r²SCAN+rVV10 predicts that La2PSe (R-3m, no. 166) has a D_calc of 5.77 g/cm3, a decomposition energy ΔE_d (compound minus competing phases) of -11 meV/atom, a cohesive energy of 5.80 eV/atom and a N(E_F) of 0.39 per eV per atom.
r²SCAN+rVV10 predicts that Y2Se2S (Cmcm, no. 63) has a D_calc of 5.00 g/cm3 and a cohesive energy of 5.71 eV/atom.